Q: What does r2SCAN meta-GGA give for BaB<sub>5</sub>O<sub>4</sub> (space group Pmn2<sub>1</sub>)?
A: The V/N is 9.8 Å³/atom.

Q: What does r2SCAN+rVV10 give for Ti<sub>3</sub>Cu<sub>3</sub>Sb<sub>4</sub> (space group P-3m1)?
A: The V/N is 18.9 Å³/atom.

Q: What does r2SCAN meta-GGA give for beryllium phosphide (space group P-3m1)?
A: The V/N is 13.4 Å³/atom.

Q: What does r2SCAN meta-GGA give for Ba<sub>2</sub>Ge<sub>17</sub> (space group Fd-3m)?
A: The V/N is 26.4 Å³/atom.